Computed values

| compound | symmetry | case | method | remark | result |
|---|---|---|---|---|---|
| monoclinic HfO2 | P2_1/c | substitutional Ca on the Hf site neighboring substitutional W on the Hf site, most stable geometry for each charge state | DFT (r2SCAN) | not checked against measurements | relaxation volume for q = -2, E_F at the VBM 7.5 Å³; relaxation volume for q = -2, E_F at the CBM 5.8 Å³ |
| t-phase ZrO2 (space group P42/nmc) with 6.25 cation% Mg and 12.5 cation% Nb | - | zero stress, one Zr26Nb4Mg2O64 special quasirandom structure (SQS) | r2SCAN+rVV10 | - | effective coordination number of O 3.1; d_mean(O), bond length 2.117 Å |
| TiAl3 | I4/mmm | vacancy-mediated migration of W, initial W substitution on the Al sublattice with an Al vacancy, most stable pair places W on a Ti site, chemical-potential bounds set by the pure elements or zero vacancy formation energy, no other compounds considered | RPBE on r2SCAN geometries | the same calculation in r2SCAN missed its lab check; a lower, disordered structure isn't counted; an upper bound; diffusion in real samples may be far faster | diffusion activation energy at the equilibrium vacancy concentration under Ti-rich conditions 2.59 eV; diffusion activation energy at the equilibrium vacancy concentration under Al-rich conditions 3.11 eV |
| hydroxylated wurtzite ZnO(0001), with 5.6 bridging OH per nm² | - | surface Zn atom (bonded to H and 3 O; 1.0 Å below the adsorbate-free surface's top heavy atom) beside reacted SiH4 (split into SiH3 (on O) and H (on Zn)), coverage 0.92 per nm² | r2SCAN ΔSCF on r2SCAN+rVV10 geometries | its lab check passed, but had no case like this; the slab has an unscreened polarization field; the slab's own field lowers the top's lines by roughly 0.2 eV against the substrate's; its calibration, in a metal, may not carry over; other products may be lower | E_B(Zn 2p3/2) (adsorbate-free surface E_vac = 0, calibrated to one experimental line) 1024.00 eV |
| InGaZnO4 | P2/m | Ga-on-Zn antisite neighboring the O self-interstitial, ordered cation arrangement, net magnetization 0 μB (q = +1), 1 μB (q = 0), local-minimum rather than ground-state structure for q = +1 | DFT (r2SCAN) | one charge is never the lowest (negative U); the pair isn't bound at some charges; one vibration describes it poorly; from an extrapolated curve; such barriers missed their lab check, and real ones can be far lower | classical electron capture barrier at charge +1 from the configuration coordinate diagram 0.64 eV |
| hydrogen-passivated Si(100)-2×1 surface with one hydrogen atom on each dimer atom | - | etch step (*Si)2(*SiH)SiH + HCl(g) → (*Si)(*SiH)SiHCl + *SiH (HCl breaking the Si-Si back bond; doped with P; P in place of a subsurface Si, two bonds from the site), lateral cell size: 1.18 nm² | HSE06-D3(BJ)//r2SCAN+rVV10 | a state is metallic, and so sensitive to the k-mesh; its electronic state is in doubt; its k-points omit Γ, so the gap may be too wide | calculated E_gap (thin slab, incl. surface states, before reaction) 0.00 eV |
| hydroxylated (101) surface of α-cristobalite SiO2, 4.9 OH nm⁻², all single silanols | - | reaction O-H* + Mn(iPr-amd)2 → O-Mn(iPr-amd)* + HiPr-amd (first ligand exchange; iPr-amd = N,N'-diisopropylacetamidinato), 1.63 nm² simulation cell | RPBE//r2SCAN+rVV10 | not checked against measurements; a second program differs on some of this step's energies | E_rxn (separated products vs. separated reactants) 0.07 eV; E_rxn with the gaseous product still adsorbed, relative to the separated reactants 0.79 eV; energy of desorption of the gaseous product -0.72 eV |
| (10-10) surface of AlN with one OH group bonded to each outermost aluminum and one hydrogen atom to each outermost nitrogen | - | band of the antisymmetric Al-N stretch of NH bonded to three Al (one mode per cell) at the reacting site after the step O-H* + HfCl4 → O-HfCl3* + HCl, slab model with a cell area of 0.9 nm² | DFT-PBEsol | the product may have lower forms | average bond length for the stretching mode 1.882 Å |
| amorphous mixed oxide of indium, gallium and zinc in the atomic proportions 3:2:1 | - | O atom (neighbours Ga at 1.86 Å (which has 4 O), In at 2.11 Å (5 O), In at 2.20 Å (6 O)), sample 5, generated by quenching, no defect introduced, smeared by 1 eV, energy axis anchored to the peak position measured for ZnO | r2SCAN with a full core hole | not checked against measurements; a learned potential made the glass | cross section at the 1st of 4 maxima in the O K-edge NEXAFS spectrum 1.16 Mb; O K-edge absorption cross section at the 2nd of 4 peaks 0.90 Mb; peak absorption cross section σ_peak at the oxygen K edge (3rd peak out of 4) 0.42 Mb; oxygen K-edge X-ray absorption cross section at peak 4 of 4 0.37 Mb |
| antipolar orthorhombic (Pbca) Hf0.5Zr0.5O2 co-doped with 6.25 cat.% Ge and 6.25 cat.% Ce | - | zero stress, one Hf14Zr14Ge2Ce2O64 special quasirandom structure (SQS) | r2SCAN+rVV10 | - | volume per cation site 33.39 Å³ |
| gas-phase protolysis Rh(EtCp)(CO)2 + CH3CH2OH → Rh(CH3CH2O)(CO)2 + EtCpH | - | EtCpH: 1-ethylcyclopentadiene | transition-state theory with Eckart tunneling on PBE0-D3(BJ)//ωB97X-D3(BJ) | the same calculation in ωB97M-V missed its lab check on rates | log10 k_HPL at 100 °C (k in cm³/molecule/s) -29.9; log10 k_HPL at 200 °C (k in cm³/molecule/s) -25.9; log10 k_HPL at 300 °C (k in cm³/molecule/s) -23.9; log10 k_HPL at 400 °C (k in cm³/molecule/s) -22.6 |
| wurtzite GaN | - | substitutional Li on the Ga site neighboring substitutional Si on the Ga site, charge +1, spin 1, about C1 symmetry, nucleus: Ga with 4 N at 1.92 to 1.98 Å, 1.94 Å from the atom with the most spin | r2SCAN on HSE06 geometries | the isotropic part lacks core polarization; in a test radical the isotropic part was over 25% off the all-electron value | Fermi contact term for ⁶⁹Ga -52.0 MHz; ⁶⁹Ga anisotropic hyperfine parameter b (A∥ = a + 2b) 0.59 MHz |
| Ti-doped Pbcn HfO2 (6.25 cat.% Ti) | - | epitaxially strained to the (001) plane of the polar phase at +1% biaxial strain, in its own lowest-energy orientation, single Hf30Ti2O64 SQS | DFT (LDA) | not checked against measurements | total energy difference with respect to the Pca2_1 ferroelectric film 138.0 meV per formula unit |
| Si–Si bond-breaking reaction of NH4⁺/F⁻ with Si(SiH3)3-SiH3, a cluster model for silicon, in water | - | reactants plus 3 explicit H2O, preformed etchant complex conc. 1 M, direct non-adduct route | ωB97M-V/SMD//B3LYP-D4 | this method missed its lab check; the change with temperature is unreliable | Gibbs free energy barrier at 80 °C (largest rise from the reactants or any preceding minimum) 139.9 kJ/mol; base-10 logarithm of the per-bond Eyring rate in s⁻¹ at 80 °C and a pre-associated etchant concentration of 1 mol L⁻¹ -7.8 |
| B substituting for Si at the coincidence interface of C54 TiSi2(001) with bcc Ta(110) | - | one impurity atom per 1.18 nm², supercell of 6:15 surface unit cells, 10.7° in-plane rotation, 1.6% and 0.2% strain applied to tantalum, indexed with a < b < c | DFT-PBEsol | the same calculation in r2SCAN missed its lab check; an idealized interface, with no sites tried inside the Ta; may depend strongly on the coverage; the conductor would break within itself first | free-surface minus interface segregation energy per solute atom (Rice-Wang, negative = embrittling), with the solute on the Ta fracture surface 0.57 eV |
| bare (111)-oriented nickel surface | - | ordered monolayer of the carboxylic acid C5H10O2 (R-COOH → RCOO* + ½ H2, R = butyl), 4.81 molecules per square nanometre, with 1 in the computational cell | optB88-vdW on rev-vdW-DF2 geometries | not checked against measurements; noisy by about 0.05 eV | bare-surface work function Φ_0 5.38 eV |